Computed values

[HISS] V_O + 1H defect complex in low-density a-InGaZnO4, ρ = 4.75 g cm⁻³ (remark: a learned potential made the glass; not checked against measurements): standard deviation over sites of the reaction energy per H for filling the vacancy from H2 gas, charge state 0 empty and +1 filled, Fermi level at the CBM = 0.52 eV, standard deviation over sites of the reaction energy per H for filling the vacancy from H2 gas, charge state +2 empty and +1 filled, Fermi level at the CBM = 0.52 eV